compound & case & functional & remark & result \\
\hline
CH$_{3}$CH$_{2}$I* → C$_{2}$H$_{5}$* + I* on Ru(0001) already carrying 9.8 × 10¹⁴ O adatoms/cm² & periodic surface cell of 1.02 square nanometres & harmonic transition-state theory on RPBE//rev-vdW-DF2 & a structure isn't fully relaxed; any barrier to entering the layer is left out & log10 of the probability of reaction per impinging gas molecule at 300 °C, provided the layer does not block it -8.2 \\
the reaction Rh(hfac)(CO)2* → Rh(CO)2* + hfac* on Rh(111) precovered with 23.5 B per nm² & 1.57 nm² cell, hfac: hexafluoroacetylacetonate & harmonic transition-state theory on rev-vdW-DF2 & this method missed its lab check on clean surfaces' barriers; the layer has a lower arrangement that the search missed; the saddle has no imaginary mode on a rigid slab; the surface itself rearranges; the search may have missed a lower arrangement of the layer; DFT didn't follow the whole path; an earlier saddle may be higher; may be too fast, as any rise to the separated fragments isn't counted & log10 of the reactive uptake coefficient per gas-surface collision at T = 300 °C 0.0 \\
the reaction CH3CH2I* → CH2CH2I* + H* on Ir(111) precovered with 1.9 (EtCp) per nm² & 1.61 nm² cell & harmonic transition-state theory on rev-vdW-DF2 & this method missed its lab check on clean surfaces' barriers; any barrier to entering the layer is left out; further bonds break past the saddle & log10 of the probability of reaction per impinging gas molecule at 300 °C, provided the layer does not block it 0.0 \\
elementary step MoO$_{2}$Cl$_{2}$* → MoO$_{2}$Cl* + Cl* on CO-covered Mo(110) with 7.1 preadsorbed CO per nm² & periodic surface cell of 1.12 square nanometres & harmonic transition-state theory on rev-vdW-DF2 & this method missed its lab check on clean surfaces' barriers; may be too fast, as any rise to the separated fragments isn't counted & log10 of the probability of reaction per impinging gas molecule at 300 °C, provided the layer does not block it 0.0 \\